DFT results

Q: What does r2SCAN give for Ag$_8$In$_2$Ga (C2/m, #12)?
A: The average bond length from In to its 12 closest atoms is 2.972 Å and the average bond length from Ga to its 12 closest atoms is 2.900 Å.

Q: What does r2SCAN give for Ni2In3Au5Ag2 (Imm2)?
A: The average bond length from In to its 12 closest atoms is 2.957 Å.

Q: What does r2SCAN give for Hf$_6$Ti$_6$Al$_3$In (Fmm2, #42)?
A: The average bond length from In to its 12 closest atoms is 3.009 Å.

Task: estimate the r2SCAN result for Au$_8$Cu$_6$InGa (Cmmm, #65) (remark: doubtful: the cells may differ in a second way, such as a distortion that only some of them made, so their differences needn't come from the stated change).
Answer: average bond length from In to its 12 closest atoms 2.873 Å and average bond length from Ga to its 12 closest atoms 2.810 Å